Simulation summary

formula; symmetry; case; functional; remark; maximum atom-resolved spin moment [Bohr magnetons]; experiment
ordered VCl1.5Br1.5; -; free-standing 2D crystal; r2SCAN; -; 1.829; -
NbV2MoO6; R3; -; r2SCAN+rVV10; -; 1.892; -
MnBiSbTe4; R3m; sheet, 2 layers; LDA; -; 4.544; -
manganese(II) oxide; R-3m; neutral interstitial lithium atom (Li(i)), 28-atom cell; PBE; -; 4.296; -
stranskiite (CuZn2As2O8); -; (001) face, 6.3 Å film; PBEsol0; -; 0.743; -
SiZrO4; I-4m2; tantalum substitutional on zirconium (TaZr), under -3.6% of biaxial strain in the (001) plane (on the ordered crystal's own axes), 1 in 5; PBE; doubtful; 0.448; -
K2NiF4-type potassium tetrafluoromanganate(II); -; -; PBEsol; -; 4.126; ordered moment 4.54 μB (K2NiF4 type, single crystal, for Mn, 4.2 K, neutron scattering)
SrCaScRuO6; R3; -; PW91; -; 1.745; -
CaMnF4; I4/mcm; -; PBE; -; 4.151; -
CoAu3; Pm-3m; -; PBE; not the ground state; 1.755; -
Ti2TaNbO8; C222; -; PBE; -; 0.531; -
H2Mg2SiO5; Cm; neutral hydrogen vacancy defect (VH) (site 1 of 2), 40-atom cell; rSCAN; doubtful: a label or description may not fit the structure that was computed; 0.726; -